First-principles data

- Si-C bond cleavage of the SiF3-C2H5 cluster by F⁻ in aqueous solution (pristine or plasma-exposed low-k film model), 3 extra explicit H2O, [etchant] = 1 M, associative pathway: r2SCAN-D4/SMD//B3LYP-D4 (remark: this method missed its lab check) Gibbs energy of the reactant complex relative to the separated reactants (25 °C) 33.6 kJ/mol, Gibbs energy of the first transition state relative to the separated reactants (Si-F forms and Si-O forms, 25 °C) 85.7 kJ/mol, Gibbs energy of the intermediate relative to the separated reactants (adduct, 25 °C) 21.5 kJ/mol, Gibbs energy of the second transition state relative to the separated reactants (Si-C breaks and H transfer, 25 °C) 107.1 kJ/mol, Gibbs energy of the product complex relative to the separated reactants (25 °C) -113.1 kJ/mol
- hydroxylated monoclinic HfO2(-111), with 2.3 terminal OH and 2.3 bridging OH per nm², surface O atom (bonded to Hf, and to V of the adsorbate; accepting an H bond from O; level with the adsorbate-free surface's top heavy atom) beside the adsorbed product of the step O-H* + VO(OiPr)3 → O-VO(OiPr)2* + iPrOH, coverage 0.76 per nm²: r2SCAN+rVV10 (remark: the product may have lower forms) bond length O-Hf 2.12 Å, bond length O-V (to the adsorbate) 1.72 Å, hydrogen-bond length from H to its acceptor (accepted from O) 2.06 Å
- amorphous indium-gallium oxide (3:1 In:Ga), O atom (bonded to 4 In; 2.28 Å from the defect) at interstitial H (charge -1; as H on metal; nearest metals In at 1.7 Å, In at 2.0 Å, In at 3.0 Å, In at 3.3 Å and In at 3.4 Å): LAK on r2SCAN geometries (remark: such values missed their lab check; a learned potential made the glass; usually not the lowest form at this charge) quadrupole coupling C_Q of ¹⁷O -1.99 MHz
- amorphous In-Zn oxide (In:Zn = 5:1), In atom (bonded to 5 O; 2.69 Å from the defect) at interstitial H (charge -1; as a hydroxyl; nearest metals In at 2.6 Å, In at 2.6 Å, In at 2.7 Å, Zn at 2.9 Å and In at 2.9 Å): LAK on r2SCAN geometries (remark: such values missed their lab check, which had only other elements; a learned potential made the glass; it may ionize in a larger cell; metals trap two of the electrons, and in HSE06 such forms are almost never as stable as charge +1; includes a lasting rearrangement of the glass) quadrupole coupling C_Q of ¹¹⁵In 115 MHz
- trigonal Te (space group P3121), Sn on Te's site: HSE06 (remark: an unsure finite-size correction; spin-orbit coupling matters here, and is left out; may be too deep; a charge may not be stable; this method missed its lab check) transition level above valence band (0/-1) 0.10 eV, transition level below conduction band (0/-1) 0.52 eV, transition level below conduction band (-1/-2) 0.42 eV
- the gas-phase protolysis SiCl4 + CH3CH2OH → SiCl3OCH2CH3 + HCl: CCSD(T)//ωB97X-D3(BJ) (remark: the same calculation in ωB97M-V missed its lab check on activation energies; part of the path wasn't followed, so the barrier may be higher) activation enthalpy at 298 K (from separated reactants, singlet path) 64.5 kJ/mol
- cubic Cu (copper) (space group Fm-3m), bromine atoms randomly occupying copper lattice sites, c = 5.8/100 per lattice site: LDA on PBEsol geometries density of states at the Fermi level 0.29 states/(eV atom)
- Si–N bond cleavage by H3PO4 together with H3O⁺ in the silicon nitride cluster model Si(NH2)3-NH2 in aqueous solution, associative mechanism, 3 additional explicit waters, preformed etchant complex at 1 mol/L: r2SCAN-D4/SMD//B3LYP-D4 (remark: this method missed its lab check; the change with temperature is unreliable; ωB97M-V's Si-N barriers are far below those from measured etch rates) log10 of the Eyring rate per bond in s⁻¹ (80 °C, 1 mol/L of preassociated etchant) 4.6, log10 of the Eyring rate per bond in s⁻¹ (160 °C, 1 mol/L of preassociated etchant) 6.3